First-principles data

| formula | space group | system | theory | remark | result |
|---|---|---|---|---|---|
| Ge4Se3S | P-1 | H on S's site, an ordered alloy | r2SCAN+rVV10 with HSE06 band edges | this method missed its lab check | E(-/+) - E$_{VBM}$ 0.74 eV; E$_{CBM}$ - E(-/+) 0.71 eV |
| rutile SnO2 | P42/mnm | N on O's site next to Nb on Sn's site, in its lowest form at each charge | DD-r2SCAN | the pair may not be bound; its two charges lie on unlike sites or axes; not checked against measurements | E(0/+) - E$_{VBM}$ 2.04 eV; pressure coefficient of the energy separation from the VBM up to the (+1/0) level -5 meV/GPa; pressure coefficient of the energy separation from the (+1/0) level up to the CBM 59 meV/GPa |